Crystal  Space group  Functional  Remark  ΔE_mix vs. Fd3̄m TiCo₂ and Fd3̄m TiNi₂ [meV atom⁻¹]
TiCoNi  Imma  r2SCAN  doubtful: the cell and its end members may not have kept one structure  -31.57